Simulation summary

formula; space group; functional; result
Mg2 O4 Ti1; P1; r2SCAN; magnetization M 0.00 μB per atom
O6 Si1 Ti3; P-1; r2SCAN+U; "maximum atomic magnetic moment μ_max 1.14 Bohr magnetons; energy change from FM to the most stable non-FM ordering -77.1 meV per magnetic atom"